formula, method, Δz of S from the topmost clean-surface atoms (positive outward) [Å], S displacement from the ideal lattice site [Å], shortest S–Ru distance [Å], partial charge on S from Bader analysis [e], Δr_max (host atoms) [Å]
S substituting for one Al atom in the outermost atomic layer of Al-terminated RuAl(100), rev-vdW-DF2, 0.03, 0.03, 2.36, -0.52, 0.12